Simulation summary

With PBEsol, we obtain for Ca2Pb3As3O12Cl in P6_3/m a lattice constant a of 10.21 Å, a lattice constant c of 7.062 Å, a density of 6.008 g/cm³, a mean distance to the nearest neighbour of 1.931 Å and a mean distance from Cl to its 14 nearest neighbours of 3.280 Å. When it is measured, a = 10.14, c = 7.185 Å (hedyphane) and the density is 5.81 g/cm³ (hedyphane, average value for the mineral).

With r2SCAN+rVV10, we obtain for MoOCl3 in C2 a lattice constant a of 12.15 Å, a lattice constant b of 3.916 Å and a lattice constant c of 10.64 Å.